DFT results

BiAl3O6 (space group R3, no. 146)
functional: LAK
remark: doubtful: it includes the strain energy of another functional's geometry
formation enthalpy: -2.66 eV/atom